According to DFT-HSE06, a Si dangling bond (backed by three O) with added H near the interface of SiO2 on Si(001) (model 3) (at a depth of 3.6 Å in amorphous SiO$_2$ from interface 2) (remark: one site in one model; a lower structure may be missing; this method missed its lab check) has a binding energy (positive if bound) relative to interstitial H 5.4 Å into the amorphous SiO2 (Fermi level at the VBM of Si) of 2.34 eV, a binding energy (positive if bound) relative to interstitial H 5.4 Å into the amorphous SiO2 (Fermi level at mid-gap of Si) of 2.99 eV and a binding energy (positive if bound) relative to interstitial H 5.4 Å into the amorphous SiO2 (Fermi level at the CBM of Si) of 3.55 eV.
According to DFT-HSE06, an O dangling bond (backed by one Si) with added H near the interface of SiO2 on Si0.75Ge0.25(001) strained to Si (5.4 Å into the amorphous SiO2 from interface 1) (remark: one site in one model; a lower structure may be missing; this method missed its lab check) has a binding energy (positive if bound) relative to interstitial H 5.4 Å into the amorphous SiO2 (Fermi level at the VBM of Si0.75Ge0.25) of 4.21 eV, a binding energy (positive if bound) relative to interstitial H 5.4 Å into the amorphous SiO2 (Fermi level at mid-gap of Si0.75Ge0.25) of 4.21 eV and a binding energy (positive if bound) relative to interstitial H 5.4 Å into the amorphous SiO2 (Fermi level at the CBM of Si0.75Ge0.25) of 3.45 eV.